{"compound": "MoReS2Se2", "space_group": "P-6m2", "system": "+1.6% biaxial strain in the (0001) plane", "method": "PBE+D3(BJ)", "density of states within about 0.2 eV of the Fermi level [states/eV per atom]": 0.473, "energy relative to the unstrained cell [meV/atom]": 4.781, "mean in-plane stress, positive in tension [GPa]": 2.539}
{"compound": "Mn2ZnAl", "space_group": "P4/mmm", "system": "+0.75% shear strain between [110] and [001]", "method": "GGA-PBE", "density of states within about 0.2 eV of the Fermi level [states/eV per atom]": 0.691, "mean Fermi velocity [10⁵ m/s]": 3.745, "spin polarisation near the Fermi level [%]": -47.70, "largest spin moment on one atom [μB]": 2.536}
{"compound": "hexagonal chromium tungsten nitride CrWN2", "space_group": "P-6m2", "method": "revPBE", "density of states within about 0.4 eV of the Fermi level [states/eV per atom]": 0.718, "spin polarisation near the Fermi level [%]": 42.17}
{"compound": "orthorhombic ordered Ge0.375Si0.625", "space_group": "Amm2", "system": "under biaxial strain of -2% in the (100) plane", "method": "GGA-PBEsol", "remark": "without LO-TO splitting", "top optical phonon [cm⁻¹]": 505}